Computed values

| crystal | case | method | remark | C 1s core-level binding energy (CLBE, from the surface's pre-adsorption vacuum level, aligned to one measured peak) [eV] |
|---|---|---|---|---|
| α-cristobalite SiO2(101) with 4.9 single silanols per nm² | C atom (in a molecule with no bond to the surface; bonded to 2 H, N and C; one of 2 alike) of intact adsorbed ethylenediamine, coverage 0.61 per nm² | PBEsol ΔSCF on r2SCAN+rVV10 geometries | its lab check passed, but had no case like this | 291.90 |
| pristine β-Si3N4(0001) | C atom (in C8H21N2Si; bonded to 2 H, C and N; one of 4 alike) of reacted SiH2(NEt2)2 (split into C8H21N2Si (on N and Si) and H (on Si)), areal coverage of 0.67 per square nanometer | HSE06 ΔSCF on r2SCAN+rVV10 geometries | its lab check passed, but had no case like this; the surface is metastable, as it has a lower form; other products may be lower | 291.82 |
| (-111)-oriented monoclinic HfO2 after surface hydroxylation (2.3 × 10¹⁴ terminal and 2.3 × 10¹⁴ bridging OH groups/cm²) | C atom (bonded to 3 H and O; C-O 1.39 Å) of intact adsorbed Ti(OMe)4, areal coverage of 0.76 per square nanometer | PBEsol ΔSCF on r2SCAN+rVV10 geometries | its lab check passed, but had no case like this; a bond of the surface opens | 292.57 |